{"compound": "garnet phosphor {Ca10Lu1Y1}[Al3Sc3Mg2](Si12)O48 activated with cerium", "method": "PBEsol", "host lattice constant [Å]": 12.025}
{"compound": "garnet phosphor {Ca9Y3}[Al3Mg3Sc2](Si12)O48 activated with cerium", "method": "PBEsol", "host lattice constant [Å]": 12.010}
{"compound": "garnet phosphor {Ca10Y2}[Hf8](Al10Si2)O48 activated with cerium", "method": "PBEsol", "host lattice constant [Å]": 12.405}
{"compound": "{Lu6Y6}[Al4Mg2Sc2](Al5Ga5Si2)O48:Ce", "method": "PBEsol", "host lattice constant [Å]": 12.073}